gallium- and tantalum-doped TiO₂ anatase (2 Ga and 2 Ta in place of titanium in 8 formula units), space group C2/m, lowest-energy configuration sampled, fully relaxed at zero pressure
functional: r2SCAN+rVV10
remark: not checked against measurements
average Ti–ligand bond length: 1.948 Å
effective CN of Ti atoms: 5.9
average Ga–ligand bond length: 1.971 Å
effective CN of Ga atoms: 5.9
average Ta–ligand bond length: 1.971 Å
effective CN of Ta atoms: 5.9

rutile modification of TiO₂, (110) film at +3% biaxial strain, space group Ima2
functional: r2SCAN+rVV10
remark: not checked against measurements
average Ti–ligand bond length: 1.955 Å
shortest nearest-neighbour bond length at Ti sites: 1.805 Å
effective CN of Ti atoms: 5.5
maximum displacement of titanium atoms from their ideal sites: 0.21 Å
maximum displacement of oxygen atoms from their ideal sites: 0.05 Å